Simulation summary

With r²SCAN+D3(BJ)-ATM, we obtain for Hf1 Se4 Sn1 [P3̄m1] a calculated min. direct gap of 1.270 eV. With GW (G0W0 from PBE), we obtain for Br1 Ga1 S1 [Pmmn] a calculated min. direct gap of 2.422 eV. Calculations on a freestanding sheet of ordered Sn₀.₅Ge₀.₅Se₁.₂₅S₀.₇₅ (-1.2% in-plane biaxial strain) with HSE06@PBE (remark: doubtful: the step to a band edge, which was taken from another method's bands, may not hold here) yield a calculated min. direct gap of 0.933 eV. With HSE06@PBE, we obtain for Mg1 O6 Sn5 [Cm] (external pressure of 3 GPa) a calculated min. direct gap of 1.447 eV. With PBE+D3(BJ), we obtain for S2 Se2 Sn1 Zr1 [P3m1] a calculated min. direct gap of 1.153 eV. With HSE06, we obtain for BaSrW2O8 [I-4] (+2.25% biaxial strain in the (001) plane) a calculated min. direct gap of 5.910 eV. With HSE06@PBE, we obtain for O8 Si3 Zr1 [Cmmm] a calculated min. direct gap of 5.093 eV. Calculations on W3MoSe8 [Pmm2] (+2% biaxial strain in the (010) plane) with HSEsol yield a calculated min. direct gap of 1.634 eV. Calculations on Al3 As6 Ga4 Sb1 [I4̄m2] with PBE+D3 yield a calculated min. direct gap of 0.612 eV. In the lab, SiC (cubic, F-43m) shows a smallest direct gap of 6.0 eV (300 K). Calculations on moissanite-6H (carborundum) (initialized in the P63mc phase) with r2SCAN yield a calculated min. direct gap of 3.556 eV. Calculations on PbZnS2 [R3m] with LDA yield a calculated min. direct gap of 1.455 eV. Calculations on ordered In₀.₇₅Ga₀.₂₅Se₀.₇₅S₀.₂₅ [P3m1] ((0001) biaxial strain, ε = +0.5%) with PBE0@PBE yield a calculated min. direct gap of 1.607 eV.